Simulation summary

Within PET-OMat-S (machine-learned potential), tetragonal Ga₂CaTe₄ (P-42m) is found to have an enthalpy of formation of -0.59 eV per atom. Within AM05, tetragonal Al₂BeSiAs₄ (I-42m) (remark: doubtful: it includes the strain energy of another functional's geometry) is found to have an enthalpy of formation of -0.27 eV per atom. Within DFT (LDA), orthorhombic Rb₂TeS₂ (Cmc2₁) (remark: doubtful: it includes the strain energy of another functional's geometry) is found to have an enthalpy of formation of -0.89 eV per atom. trigonal Zn₃Hg₂MgS₆ (P3m1) was studied in DFT-PBEsol, where its enthalpy of formation equals -0.68 eV per atom. Within DFT-PBEsol, monoclinic AlGa₄P₃NSb (Cm) is found to have an enthalpy of formation of -0.29 eV per atom. Within DFT-HSE06, SrLaCo (Cmcm) is found to have an enthalpy of formation of 0.26 eV per atom. Within SCAN, hexagonal In₃Co₃Pd₂ (P-62m) (remark: doubtful: it includes the strain energy of another functional's geometry) is found to have an enthalpy of formation of -0.05 eV per atom. Within r2SCAN+D3(BJ), TaBiO5 (P4/n) is found to have an enthalpy of formation of -1.81 eV per atom.